First-principles data

Within DFT-PBEsol, Li2Ga2Se3S (space group C2) is found to have a mean electron effective mass of 0.25 m_e.
InAl3P3Sb (11-20) (space group R3m, #160) (t_film = 6.1 Å) was studied in DFT-HSE06, where its calculated band gap equals 0.76 eV.
Within r2SCAN+SOC, Ti7VC4 (space group R3m, #160) is found to have a formation energy of -0.75 eV/atom.
Within HSEsol, the (11-20) surface of HfTiNi2 (space group R-3m) (4.1 Å film) is found to have a work function of 3.69 eV.
A neutral missing selenium atom in CsLiSeO4 (space group F-43m, #216) (56-atom simulation cell, with respect to the elemental phases) was studied in r2SCAN+rVV10 (remark: doubtful: the cell's symmetry or starting geometry may have kept it from a lower structure), where its formation energy equals 11.10 eV.
normal spinel magnesium orthostannate (space group Fd-3m, #227) was studied in DFT-PBEsol, where its bulk modulus equals 152 GPa.
Within DFT-PBEsol, Fr2N2Br (0 1 0) (space group C2/m, #12) (t_film = 5.0 Å) is found to have a density of states within about 0.2 eV of the Fermi level of 0.872 states/eV per atom.
Within DFT-r2SCAN, Te substituting for P (site 4 of 4) in RuSi4P4 (space group P1) (1 in 24) is found to have a lattice constant a of 4.968 Å, a lattice constant b of 5.674 Å, a lattice constant c of 6.208 Å, a mean distance from the doped site to its 4 nearest neighbours of 2.585 Å and a change in volume per atom of 1.183 %.
CuP2O4H4 (space group P21/c) was studied in rVV10, where its largest spin moment on one atom equals 0.660 μB.
Within rSCAN, Li4ZnN2 (11-20) (space group R-3m, #166) (t_film = 9.0 Å) is found to have an ionization energy of 4.15 eV.
Within DFT-PBEsol, a neutral selenium-on-sulfur antisite (site 2 of 2) in Pb4S3Se (space group R-3m, #166) (32-atom simulation cell, with respect to the elemental phases) is found to have a formation energy of 0.09 eV.
A neutral indium-on-boron antisite in InAl2BP4 (space group Pm, #6) (32 atoms/cell) was studied in DFT-PBEsol, where its calculated widest gap near the Fermi level equals 0.744 eV and its calculated gap between filled and empty levels equals 0.744 eV.
The (110) surface of CoNi3Cu2 (space group P4mm) (7.0 Å film) was studied in DFT (LDA), where its work function equals 4.91 eV.
Within DFT-HSE06, WMo3Ru4 (11-20) (space group P-6m2, #187) (t_film = 4.1 Å) is found to have a density of states within about 0.2 eV of the Fermi level of 0.651 states/eV per atom.
Within DFT (LDA), Co4AgAl5 (1 1 0) (space group P4/mmm, #123) (t_film = 8.0 Å) is found to have a work function of 4.94 eV.
Within HISS, a freestanding sheet of cadmium(II) iodide (CdI2) (space group R-3m, #166) (layer count 4) is found to have a calculated band gap of 3.71 eV. When bulk CdI2 (phase not stated) is measured, the band gap is 3.48 eV.